Computed values

Task: estimate the r²SCAN molecular dynamics result for a primary Si recoil in SiC (space group P63mc, #186) (4H polytype, PKA on one of the inequivalent sites, coordinated by 4 C, 192-atom supercell at 0 K, recoil direction about 3° from [10-10] and 17° from the direction to a bonded neighbor, impact parameter 0.5 Å with the C atom 1.8 Å ahead).
Answer: farthest excursion of the struck atom (after a recoil of 29.7 eV) 1.94 Å